We ran GGA-PBEsol on tetragonal Rb2CdF2I2 (I4/mmm) (-1% (001) biaxial strain) and found that its theoretical Eg is 2.46 eV.